First-principles data

- Ca2ZnGa3 (Cm): r²SCAN net magnetic moment 0.00 μB/atom
- FeVMoO7 (P-1): r2SCAN+U net magnetic moment 0.00 μB/atom
- Ho<sub>3</sub>ScO<sub>6</sub> (Ia-3): r2SCAN+rVV10 (remark: 4f moments left out) net magnetic moment 0.00 μB/atom
- CoCu<sub>8</sub> (I4/mmm): r²SCAN net magnetic moment 0.00 μB/atom
- wurtzite-derived Mg<sub>2</sub>PN<sub>3</sub>: r2SCAN+rVV10 net magnetic moment 0.00 μB/atom
- Zn<sub>3</sub>Al<sub>2</sub>Te<sub>6</sub> (C2): r2SCAN+rVV10 net magnetic moment 0.00 μB/atom
- SbSeI (Pnma): r2SCAN+rVV10 net magnetic moment 0.00 μB/atom
- HgWO<sub>4</sub> (C2/c): r²SCAN net magnetic moment 0.00 μB/atom
- HfMnSb2 (P-3m1): r²SCAN net magnetic moment 1.07 μB/atom
- PrFeO<sub>3</sub> (Pnma): r2SCAN+U (remark: 4f moments left out) net magnetic moment 0.00 μB/atom
- SiTeS (P2<sub>1</sub>/c): r2SCAN+rVV10 net magnetic moment 0.00 μB/atom
- BaZnOS (Cmcm): r²SCAN net magnetic moment 0.00 μB/atom
- Sm<sub>3</sub>Au<sub>3</sub>Bi<sub>4</sub> (I-43d): r²SCAN (remark: 4f moments left out) net magnetic moment 0.00 μB/atom
- Hf<sub>2</sub>ZrN<sub>4</sub> (Cmcm): r2SCAN+rVV10 net magnetic moment 0.00 μB/atom
- LaRh<sub>2</sub>P<sub>2</sub> (P4/nmm): r²SCAN net magnetic moment 0.00 μB/atom
- α-Al<sub>2</sub>O<sub>3</sub> (R-3c): r2SCAN+rVV10 net magnetic moment 0.00 μB/atom
- BaV<sub>3</sub>O<sub>8</sub> (P2<sub>1</sub>/m): r2SCAN+U net magnetic moment 0.00 μB/atom
- K2GeTe4 (P21/c): HSEsol net magnetic moment 0.00 μB/atom
- Tm<sub>2</sub>Pd<sub>2</sub>In (P4/mbm): r²SCAN (remark: 4f moments left out) net magnetic moment 0.00 μB/atom
- CsPr<sub>2</sub>Ag<sub>3</sub>Te<sub>5</sub> (Cmcm): r2SCAN+rVV10 (remark: 4f moments left out) net magnetic moment 0.00 μB/atom
- RbNaPbO<sub>3</sub> (Cmcm): HSEsol net magnetic moment 0.00 μB/atom
- Fe<sub>2</sub>Co<sub>2</sub>Al (R-3m): r²SCAN net magnetic moment 1.58 μB/atom
- Sc<sub>2</sub>Se<sub>3</sub> (Fddd): r2SCAN+rVV10 net magnetic moment 0.00 μB/atom
- monoclinic NaSbS<sub>2</sub> (C2/c): r²SCAN net magnetic moment 0.00 μB/atom
- B8 BaO: r2SCAN+rVV10 net magnetic moment 0.00 μB/atom
- Dy<sub>2</sub>CuGe<sub>4</sub>O<sub>12</sub> (P-1): r²SCAN (remark: 4f moments left out; the magnetic order is undecided) net magnetic moment 0.05 μB/atom
- BaSnS<sub>3</sub> (Pnma): HSE06 net magnetic moment 0.00 μB/atom
- V<sub>3</sub>C (Cmcm): r²SCAN net magnetic moment 0.00 μB/atom
- CaIrF<sub>6</sub> (R-3): r2SCAN+rVV10 (remark: the magnetic order is undecided) net magnetic moment 0.12 μB/atom
- Mg<sub>4</sub>ZrN<sub>4</sub> (P-1): r²SCAN net magnetic moment 0.00 μB/atom
- SrIn<sub>2</sub>P<sub>2</sub> (P6<sub>3</sub>/mmc): r2SCAN+rVV10 net magnetic moment 0.00 μB/atom
- Fe<sub>9</sub>ZnGe<sub>2</sub> (P-3m1): r²SCAN net magnetic moment 1.88 μB/atom